First-principles data

PBEsol + Landauer transport run on hcp Ru(0001) / Ta-terminated CuAl2-type Ta2Si(110) junction, written bottom/top, 13:4 surface unit cells matched, mismatch strain up to 1.8%, each crystal twisted by 15° from the previous one (close-packed rows) (remark: the same calculation in r2SCAN missed its lab check on sharp joins of pure metals; an idealized interface; may not be converged; a lower structure may exist) finished: resistance-area product = 3.43 fΩ m², mean electron reflectance for upward incidence from the lower Ru = 87.9 %, R̄ for electrons incident from the upper Ta₂Si = 49.4 %, Landauer G/A = 0.2003 ×10¹⁵ S/m²
LAK + Landauer transport run on fcc Cu(111) / Mo-terminated A15 Mo3Si(001) junction, written bottom/top, 17:4 surface unit cells matched, mismatch strain up to 1.9%, each crystal twisted by 7° from the previous one (close-packed rows) (remark: the same calculation in r2SCAN missed its lab check on sharp joins of pure metals; an idealized interface; a lower structure may exist) finished: resistance-area product = 1.90 fΩ m², mean electron reflectance for upward incidence from the lower Cu = 69.8 %, R̄ for electrons incident from the upper Mo₃Si = 58.4 %, Landauer G/A = 0.3370 ×10¹⁵ S/m²